Simulation summary

DFT-PBEsol run on KInSi (P-6m2) finished: elastic tensor component C44 = 9.09 GPa, Poisson's ratio (Hill) = 0.232, longitudinal wave speed cL in a polycrystal = 4.068 km s⁻¹, transverse elastic wave velocity in the polycrystal = 2.403 km s⁻¹, Debye temperature from elastic constants = 252.7 K
PET-OMat-S (machine-learned potential) run on NiAuPb2 (P-3m1) finished: elastic tensor component C44 = 27.56 GPa, Poisson's ratio (Hill) = 0.359, longitudinal wave speed cL in a polycrystal = 2.765 km s⁻¹, transverse elastic wave velocity in the polycrystal = 1.296 km s⁻¹, Debye temperature from elastic constants = 154.0 K
PET-OMat-S (machine-learned potential) run on ZrTiRuN3 (P312) finished: elastic tensor component C44 = 128.5 GPa, Poisson's ratio (Hill) = 0.305, longitudinal wave speed cL in a polycrystal = 7.390 km s⁻¹, transverse elastic wave velocity in the polycrystal = 3.913 km s⁻¹, Debye temperature from elastic constants = 591.4 K
DFT-PBEsol run on TaFe2In (Fm-3m) finished: elastic tensor component C44 = 124.5 GPa, Poisson's ratio (Hill) = 0.276, longitudinal wave speed cL in a polycrystal = 5.559 km s⁻¹, transverse elastic wave velocity in the polycrystal = 3.092 km s⁻¹, Debye temperature from elastic constants = 427.3 K